Computed values

Q: What does BEEF-vdW give for gallium replacing tin (next to 1 Ge and 3 Sn) in Ge2Si5Sn5 (space group Pm) (substitution level 1/10) (remark: doubtful: it includes the strain energy of another functional's geometry)?
A: The energy of substitution is -0.37 eV.